{"compound": "I3PbTl", "space_group": "Cmcm, orthorhombic", "method": "r2SCAN+rVV10", "remark": "without LO-TO splitting", "highest phonon wavenumber at q = 0 (without LO–TO splitting) [cm-1]": 110}
{"compound": "INbO2", "space_group": "P4mm, tetragonal", "method": "r2SCAN+rVV10", "remark": "without LO-TO splitting", "highest phonon wavenumber at q = 0 (without LO–TO splitting) [cm-1]": 483}
{"compound": "TaWAl6", "space_group": "P4/mmm", "system": "wavelength: 633, thickness: 10", "method": "r²SCAN", "chroma C*": 5, "solar absorptance of a flat surface [%]": 51, "light transmittance τv for a 10-nm-thick layer [%]": 18, "hyperbolic window width ΔE [eV]": 0.00}
{"compound": "Al16Li6Pt7", "space_group": "Fm-3m, cubic", "method": "r²SCAN", "enthalpy of formation [eV/atom]": -0.81}
{"compound": "CaCl2-type Br2Ca", "method": "rev-vdW-DF2", "enthalpy of formation [eV/atom]": -2.09, "experimental value": "formation enthalpy -161.3 kcal/mol"}
{"compound": "K2TeS2", "space_group": "Imm2", "method": "r2SCAN+rVV10", "total magnetic moment per atom [μB/atom]": 0.00}
{"compound": "HgMoO6Ti", "space_group": "Cm, monoclinic", "method": "r2SCAN+D4", "total magnetic moment per atom [μB/atom]": 0.00}
{"compound": "Ga2LiOs", "space_group": "Fm-3m, cubic", "method": "r²SCAN", "calculated bandgap [eV]": 0.00}
{"compound": "H2ZnZr2", "space_group": "I4/mmm, tetragonal", "method": "r²SCAN", "total magnetic moment per atom [μB/atom]": 0.00}
{"compound": "ITaTe4", "space_group": "P-1, triclinic", "method": "r2SCAN+D4", "CBM effective mass [m0]": 0.99}
{"compound": "YPd2Ga", "space_group": "Pnma", "method": "a learned potential, at 300 K with vibrations, on a structure that the potential relaxed and DFT didn't", "mean atomic volume at T = 300 K from a machine-learned force field with lattice vibrations [A^3/atom]": 18.07}
{"compound": "tetragonal AgI", "space_group": "P4/nmm", "method": "r²SCAN", "optical dielectric constant": 5.10, "experimental value": "AgI (phase not stated): electronic permittivity 4.9 (optical dielectric constant)"}
{"compound": "MnO3Pt", "space_group": "R3c, rhombohedral", "method": "r2SCAN+rVV10", "volumetric mass density [g cm⁻³]": 9.06, "E_compound − E_competing phases [meV per atom]": 283, "cohesive energy [eV/atom]": 4.80}
{"compound": "α-O2Te", "system": "temperature: 300, bands: hse06, carriers: holes, doping: 19", "method": "phonons at Γ and the response to a field (r2SCAN)", "static relative permittivity supplied to AMSET": 21.2, "ħω_po [meV]": 50}
{"compound": "Ba2MnCd3As4", "space_group": "P21/m", "method": "HSE", "calculated bandgap [eV]": 1.25}
{"compound": "Ag2NaSb", "space_group": "Cmcm, orthorhombic", "method": "GGA-PBEsol", "electrical resistivity at 300 K [μΩ cm]": 33.6}